Calculated properties

A neutral Nb-on-Hf antisite defect (Nb_Hf) (site 2 of 2) in rhombohedral Hf5N6Nb (space group No. 155) (48-atom cell, from the pure elements) was studied in MS-B86bl (remark: doubtful: it includes the strain energy of another functional's geometry), where its formation energy E_f equals 1.42 eV. Within HSE06, the (11-20) rhombohedral HLaO surface (space group No. 166) (8.0 Å film) is found to have a surface energy per unit area of 0.83 J/m². Within HSE06, the (100) surface of WCo2Ni (space group I4/mmm) (5.4 Å film) is found to have an electron work function of 4.61 eV. Within optB88-vdW, a P dopant on a C site (P_C) in hexagonal AlC2Ti3 (space group No. 194) (1 in 16) is found to have an average DOS within approximately ±0.4 eV of the Fermi level of 0.351 states/eV per atom. Within r2SCAN-L, a neutral Si vacancy (V_Si) (site 2 of 5) in trigonal CSi5 (space group No. 164) (36-atom cell, Si-rich) (remark: doubtful: it includes the strain energy of another functional's geometry) is found to have a formation energy E_f of 2.47 eV. trigonal Na2P2Th (space group No. 164) was studied in r²SCAN, where its average electron effective mass equals 0.66 mₑ. WPO4F (space group C2/c) was studied in PBEsol, where its average DOS within approximately ±0.4 eV of the Fermi level equals 0.690 states/eV per atom. A B dopant on a N site (B_N) (4-fold site) in tetragonal Hf4N5 (space group No. 87) (1 in 20) was studied in BEEF-vdW (remark: doubtful: it includes the strain energy of another functional's geometry), where its ΔE_sub equals 4.05 eV. A Hg dopant on a Ga site (Hg_Ga) (site 2 of 3) in trigonal ordered In0.625Ga0.375Se0.625S0.375 (space group No. 156) (16.7% Hg) was studied in HSE06+D3(BJ), where its calculated widest gap in the density of states around EF equals 0.351 eV and its calculated E_gap (HOMO-LUMO) equals 0.000 eV. the (11-20) rhombohedral C3Hf4 surface (space group No. 166) (8.2 Å film) was studied in HSE06, where its calculated band gap equals 0.00 eV. Sn substituting for Bi in KBiO2 (space group C2/c) (1 in 8) was studied in vdW-DF-cx, where its net spin magnetisation per cell equals 1 μB and its largest single-site spin moment (m_max) equals 0.398 μB. A Ni dopant on a N site (Ni_N) in orthorhombic CN (space group No. 58) (1 in 24) was studied in r²SCAN, where its net spin magnetisation per cell equals 1 μB and its largest single-site spin moment (m_max) equals 0.279 μB.